Simulation summary

tetragonal Co2B(110) deposited on rock-salt KI(100)
functional: r2SCAN+rVV10
minimum interfacial distance: 2.69 Å
interfacial dipole: 2.28 eV

Cmcm HfSi2(010) on Pnma NiSi(001)
functional: r2SCAN+rVV10
minimum interfacial distance: 2.28 Å